First-principles data

According to r2SCAN+U, NaO$_{8}$V$_{4}$ [P4$_{1}$] (element: Na) has a calculated band gap after complete Na removal of 0.80 eV.